{"formula": "β-Si3N4(0001) with 6.0 NH2 and 6.0 NH per nm²", "case": "band of the N-H stretch of weakly hydrogen-bonded NH bonded to two Si (one mode per cell) at the reacting site after the step N-H* + MoCl5 → N-MoCl4* + HCl, 1.5 nm² cell", "xc": "r2SCAN+rVV10", "remark": "such values missed their lab check in r2SCAN+rVV10; other bonds also changed, which the equation doesn't show; the product may have lower forms", "harmonic wavenumber [cm-1]": 3474, "harmonic wavenumber with D in place of H [cm-1]": 2539}
{"formula": "wurtzite BeO", "sg": "P63mc", "case": "B on Be's site next to B on Be's site, charge 0, C1 symmetry, local vibrational mode: the highest of 2, mainly a stretch of O-B", "xc": "RPBE at r2SCAN's lattice", "remark": "its lab check passed, but had no case like this", "harmonic wavenumber [cm-1]": 1185}
{"formula": "iridium(111) carrying a quarter monolayer of oxygen in fcc hollows, (2×2)", "case": "band of the bend of IrH bonded to 9 Ir (the higher in wavenumber of 2 such; one mode per cell) at the reacting site after the step Pt(MeCp)Me3 → C9H15Pt* + H* (Pt(MeCp)Me3 dissociates at a C-H bond of the ring's methyl), supercell cross-section 1.0 nm²", "xc": "r2SCAN+rVV10", "remark": "such values missed their lab check in r2SCAN+rVV10; the product may have lower forms", "harmonic wavenumber [cm-1]": 539, "harmonic wavenumber with D in place of H [cm-1]": 382}
{"formula": "amorphous SiO2 with 4.1 OH per nm²", "case": "band of the bend of OH bonded to Si (the highest in wavenumber of 3 such; one mode per cell) at the reacting site after the step O-H* + O-MoOCl3* → (O)2MoOCl2* + HCl (earlier: MoOCl4 binds at O-H and loses Cl as HCl), 1.5 nm² cell", "xc": "rev-vdW-DF2", "remark": "such values missed their lab check in r2SCAN+rVV10; one small patch, and a learned potential made the glass; the product may have lower forms", "harmonic wavenumber [cm-1]": 1088}
{"formula": "GaAs(110), with one OH on each top Ga and one H on each top As", "case": "band of the Ga-O stretch of OH bonded to Ga (4 modes per cell) at the reacting site before the step O-H* + SiMe3(NMe2) → O-SiMe3* + HNMe2, 1.4 nm² cell", "xc": "rev-vdW-DF2", "harmonic wavenumber (intensity-weighted mean) [cm-1]": 596}
{"formula": "4H-SiC", "case": "silicon vacancy next to a carbon-on-silicon antisite defect (V_Si–C_Si), 4H polytype, charge -2, Cs symmetry, local vibrational mode: the 3rd highest of 4 found about its light atoms, mainly a stretch of C-C, in a phonon gap", "xc": "r2SCAN", "remark": "its lab check passed, but had no case like this; the ground state's spin is unsure; further local modes may be missing", "harmonic wavenumber [cm-1]": 676, "harmonic wavenumber (¹³C in place of ¹²C at the defect's C) [cm-1]": 673, "harmonic wavenumber (¹³C in place of ¹²C at a C 1.69 Å from the defect's C) [cm-1]": 663}
{"formula": "OH-covered monoclinic HfO2(-111) (2.3 terminal OH nm⁻², 2.3 bridging OH nm⁻²)", "case": "band of the C-C stretch of CH3 bonded to C (2 modes per cell) at the reacting site after the step O-H* + GaEt3 → O-GaEt2* + C2H6, supercell cross-section 1.3 nm²", "xc": "rev-vdW-DF2", "remark": "such values missed their lab check in r2SCAN+rVV10; the product may have lower forms", "harmonic wavenumber (intensity-weighted mean) [cm-1]": 1000}
{"formula": "bixbyite In2O3", "case": "oxygen interstitial next to molybdenum replacing indium (O_i–Mo_In), charge 0, C1 symmetry, local vibrational mode: the highest of 6", "xc": "PBEsol at r2SCAN's lattice", "remark": "its lab check passed, but had no case like this", "harmonic wavenumber [cm-1]": 766}
{"formula": "monoclinic Ga2O3", "case": "oxygen interstitial next to an oxygen interstitial (O_i–O_i), charge 0, at a 3-fold site of O, C1 but nearly Cs symmetry, local vibrational mode: the 2nd highest of 2, mainly a stretch of O-O", "xc": "r2SCAN", "remark": "its lab check passed, but had no case like this", "harmonic wavenumber [cm-1]": 970, "harmonic wavenumber (80-site cell, one k-point) [cm-1]": 968, "harmonic wavenumber (¹⁸O in place of ¹⁶O at both of the defect's O) [cm-1]": 947, "harmonic wavenumber (¹⁸O in place of ¹⁶O at an O 1.47 Å from the defect's O) [cm-1]": 940}
{"formula": "zinc-blende GaP", "case": "phosphorus-on-gallium antisite defect (P_Ga), charge 0, C3v symmetry, local vibrational mode: the 3rd highest of 3, mostly of atoms other than the defect's P, in a phonon gap", "xc": "HSE06 at r2SCAN's lattice", "remark": "its lab check passed, but had no case like this", "harmonic wavenumber (64-site cell, one k-point) [cm-1]": 310}
{"formula": "wurtzite GaN", "sg": "P63mc", "case": "sodium replacing gallium (Na_Ga), charge -2, C3v symmetry, local vibrational mode: the 3rd highest of 7, mostly of atoms other than the defect's Na, 2-fold degenerate", "xc": "HSE06 at r2SCAN's lattice", "remark": "may lie within the host's longitudinal optical band", "harmonic wavenumber [cm-1]": 770}
{"formula": "bare Ru(0001)", "case": "band of the symmetric Ru-C stretch of CH3 bonded to three Ru (one mode per cell) at the reacting site after the step NMe2* → NMe* + CH3* (earlier: NMe2 is adsorbed alone), 1.0 nm² cell", "xc": "r2SCAN+rVV10", "remark": "such values missed their lab check in r2SCAN+rVV10; the product may have lower forms", "harmonic wavenumber [cm-1]": 388, "harmonic wavenumber with D in place of H [cm-1]": 362}
{"formula": "uncovered (110) face of molybdenum", "case": "band of the C-H stretch of CH3 bonded to N (the higher in wavenumber of 2 such; 2 modes per cell) at the reacting site before the step NMe2* + H* → HNMe2 (earlier: HNMe2 dissociates at a bond to H), supercell cross-section 1.1 nm²", "xc": "rev-vdW-DF2", "remark": "such values missed their lab check in r2SCAN+rVV10", "harmonic wavenumber (intensity-weighted mean) [cm-1]": 2896}
{"formula": "hydroxylated α-Al2O3(0001), with 15.3 bridging OH per nm²", "case": "band of the rock of CH3 bonded to O (4 modes per cell) at the reacting site after the step O-H* + SiPh(OMe)3 → O-SiPh(OMe)2* + MeOH, 1.4 nm² cell", "xc": "rev-vdW-DF2", "remark": "such values missed their lab check in r2SCAN+rVV10; the product may have lower forms", "harmonic wavenumber (intensity-weighted mean) [cm-1]": 1165}
{"formula": "otherwise H-covered Si(110)", "case": "band of the Si-H stretch of SiH bonded to three Si (2 modes per cell) at the reacting site before the step Br* + H* → HBr(g) (at two bonded surface atoms (Ge-Br and Ge-H)), 1.3 nm² cell", "xc": "rev-vdW-DF2", "harmonic wavenumber (intensity-weighted mean) [cm-1]": 2107}
{"formula": "diamond-cubic Ge", "sg": "Fd-3m", "case": "S on Ge's site next to interstitial H, at the measured lattice, charge +1, C3v symmetry, local vibrational mode: the 3rd highest of 3, 2-fold degenerate", "xc": "HSE06", "remark": "the cell may be too small", "harmonic wavenumber (64-site cell, one k-point) [cm-1]": 315}
{"formula": "OH-terminated amorphous InGaZnO4 (6.9 OH nm⁻²)", "case": "gain peak (mostly the O-H stretch of hydrogen-bonded OH bonded to Ga and In) in the infrared difference spectrum (after less before, reacting groups only, field normal to the surface, 20 cm-1 line width) of the step O-SiH2(NEt2)* + H2O → O-SiH2(OH)* + HNEt2 (earlier: SiH2(NEt2)2 binds at O-H and loses NEt2 as HNEt2), supercell cross-section 1.2 nm²", "xc": "r2SCAN+rVV10", "remark": "such values missed their lab check in r2SCAN+rVV10; one small patch, and a learned potential made the glass; the product may have lower forms", "harmonic wavenumber [cm-1]": 3219}
{"formula": "uncovered (111) face of aluminum", "case": "band of the skeletal bend at CH bonded to two C (mixed with the bend of CH bonded to two C; the higher in wavenumber of 2 such; one mode per cell) at the reacting site after the step RuCp2 → Ru(C5H5)* + C5H5*, supercell cross-section 1.1 nm²", "xc": "PBEsol", "remark": "such values missed their lab check in r2SCAN+rVV10; the product may have lower forms", "harmonic wavenumber [cm-1]": 801}
{"formula": "alpha-quartz GeO2", "sg": "P3121", "case": "hydrogen interstitial next to the germanium vacancy (H_i–V_Ge), charge -3, C1 symmetry, local vibrational mode: the 3rd highest of 3, mostly of atoms other than the defect's H, in a phonon gap", "xc": "RPBE at r2SCAN's lattice", "remark": "its lab check passed, but had no case like this", "harmonic wavenumber (72-site cell, one k-point) [cm-1]": 760}
{"formula": "Si0.5Ge0.5(100) decorated with OH on each dimer's Si atom and H on its Ge atom, zigzag along the row", "case": "band of the bend of OH bonded to Si (mixed with the Si-O stretch of OH bonded to Si; motion of the slab's own bonds; 2 modes per cell) at the reacting site after the step O-H* + MoO2Cl2 → O-MoO2Cl* + HCl, supercell cross-section 1.2 nm²", "xc": "r2SCAN+rVV10", "remark": "one random arrangement of the alloy; the product may have lower forms", "harmonic wavenumber (intensity-weighted mean) [cm-1]": 939, "harmonic wavenumber with D in place of H [cm-1]": 674}
{"formula": "w-AlN", "case": "hydrogen interstitial next to carbon replacing nitrogen (H_i–C_N), charge +1, Cs symmetry, local vibrational mode: the highest of 2, mainly a stretch of C-H", "xc": "HSE06 at r2SCAN's lattice", "harmonic wavenumber [cm-1]": 2977}
{"formula": "cubic Y2O3", "sg": "Ia-3", "case": "Si on Y's site, charge +2, C1 but nearly C2 symmetry, local vibrational mode: the highest of 4, mainly a stretch of O-Si", "xc": "HSE06 at r2SCAN's lattice", "remark": "its lab check passed, but had no case like this", "harmonic wavenumber [cm-1]": 802}
{"formula": "zinc-blende ZnSe", "sg": "F-43m", "case": "lithium replacing zinc next to indium replacing zinc (Li_Zn–In_Zn), charge 0, Cs symmetry, local vibrational mode: the 2nd highest of 3", "xc": "RPBE at r2SCAN's lattice", "harmonic wavenumber (64-site cell, one k-point) [cm-1]": 437}
{"formula": "bare W(110)", "case": "band of the W-O stretch of O bonded to Mo and W (mixed with the Mo-O stretch of O bonded to Mo and W; one mode per cell) at the reacting site before the step MoO2Cl* → MoO2* + Cl* (earlier: MoO2Cl2 dissociates at its bond to Cl), 1.1 nm² cell", "xc": "PBEsol", "remark": "such values missed their lab check in r2SCAN+rVV10; other bonds also changed, which the equation doesn't show", "harmonic wavenumber [cm-1]": 484}
{"formula": "fluorinated rutile SnO2(110), with 4.7 terminal F and 4.7 bridging F per nm²", "case": "band of the symmetric Sn-F stretch of F bonded to two Sn (6 modes per cell), supercell cross-section 1.3 nm²", "xc": "r2SCAN+rVV10", "remark": "such values missed their lab check in r2SCAN+rVV10", "harmonic wavenumber (intensity-weighted mean) [cm-1]": 458}
{"formula": "2H-WSe2", "sg": "P63/mmc", "case": "Cl on Se's site next to a vacancy of Se, 2H polytype, at the measured lattice, charge +1, C3v symmetry, local vibrational mode: the only one", "xc": "RPBE", "remark": "may lie within the host's longitudinal optical band", "harmonic wavenumber [cm-1]": 320}
{"formula": "zinc-blende InP", "sg": "F-43m", "case": "P on In's site next to interstitial H, charge +1, C3v symmetry, local vibrational mode: the 2nd highest of 9 found about its light atoms, a bend or wag of H across its bond to P, 2-fold degenerate", "xc": "PBEsol at r2SCAN's lattice", "remark": "further local modes may be missing", "harmonic wavenumber (64-site cell, one k-point) [cm-1]": 682}
{"formula": "m-ZrO2(-111) surface without adsorbates", "case": "band of the Hf-O stretch of O bonded to Hf and two Zr (mixed with the skeletal bend at Zr bonded to seven O; one mode per cell) at the reacting site before the step HfCl3* → HfCl2* + Cl* (earlier: HfCl4 dissociates at its bond to Cl), supercell cross-section 1.3 nm²", "xc": "r2SCAN+rVV10", "remark": "such values missed their lab check in r2SCAN+rVV10", "harmonic wavenumber [cm-1]": 679}
{"formula": "HfSiO4", "sg": "I41/amd", "case": "B on Si's site next to La on Hf's site, charge 0, Cs symmetry, local vibrational mode: the 2nd highest of 3", "xc": "r2SCAN", "remark": "its lab check passed, but had no case like this; may lie within the host's longitudinal optical band", "harmonic wavenumber [cm-1]": 1157, "harmonic wavenumber (¹⁰B in place of ¹¹B at the defect's B) [cm-1]": 1185}
{"formula": "A-La2O3", "case": "carbon replacing lanthanum (C_La), charge +1, at a 4-fold site of O, 4-fold site of O and a 4-fold site of O, C1 symmetry, local vibrational mode: the highest of 6", "xc": "RPBE at r2SCAN's lattice", "remark": "its lab check passed, but had no case like this; the structure may be metastable in r2SCAN", "harmonic wavenumber [cm-1]": 1313}